Computed values

RPBE on rescaled rev-vdW-DF2 geometries run on atomic fluorine incorporated interstitially just below the Si-terminated (011) facet of IrSi, axes b < a < c, the most weakly bound atom of an adsorbed layer of 5.1 F atoms/nm² (4 per cell), with the others left on the surface, most stable site 2.15 to 4.3 Å deep (remark: the same calculation in rev-vdW-DF2 missed its lab check on pure metals; a whole plane shifted sideways, so it may depend on the slab's size) finished: energy relative to F on the surface = 4.81 eV
RPBE on rescaled rev-vdW-DF2 geometries run on atomic fluorine incorporated interstitially just below the Si-terminated (021) facet of ZrSi2, axes c < a < b, the most weakly bound atom of an adsorbed layer of 9.8 F atoms/nm² (6 per cell), with the others left on the surface, most stable site up to 2.58 Å deep (remark: the same calculation in rev-vdW-DF2 missed its lab check on pure metals; metastable, as a structure with a displaced host atom lies lower) finished: energy relative to F on the surface = 2.93 eV
RPBE on rescaled rev-vdW-DF2 geometries run on F at a subsurface interstitial site of Rh(111), the most weakly bound atom of an adsorbed layer of 5.3 F atoms/nm² (3 per cell), with the others left on the surface, most stable site 2.15 to 4.3 Å deep (remark: the same calculation in rev-vdW-DF2 missed its lab check on pure metals; a host atom moved far off its site; metastable, as a structure with a displaced host atom lies lower) finished: energy relative to F on the surface = 4.50 eV
BEEF-vdW on rescaled rev-vdW-DF2 geometries run on F at a subsurface interstitial site of the N-terminated ε-phase TaN(10-11) surface, the most weakly bound atom of an adsorbed layer of 4.8 F atoms/nm² (4 per cell), with the others left on the surface, most stable site up to 2.15 Å deep (remark: the same calculation in rev-vdW-DF2 missed its lab check on pure metals; metastable, as a structure with a displaced host atom lies lower) finished: energy relative to F on the surface = 3.91 eV
RPBE on rescaled rev-vdW-DF2 geometries run on subsurface interstitial F under the Al-terminated γ-TiAl(110) surface, indices of the four-atom cell, the most weakly bound atom of an adsorbed layer of 4.4 F atoms/nm² (3 per cell), with the others left on the surface, most stable site 2.15 to 5 Å deep (remark: the same calculation in rev-vdW-DF2 missed its lab check on pure metals) finished: energy relative to F on the surface = 2.78 eV